Compound  Space group  System  Functional  Volume [Å³/atom]
GaInTe₂  P4/mmm, tetragonal  3 GPa  GGA-PBEsol  25.7
Pd₃Ca₂Si  R-3m, rhombohedral  under biaxial strain of -1% in the (11-20) plane  PET-OMat-S (machine-learned potential)  18.3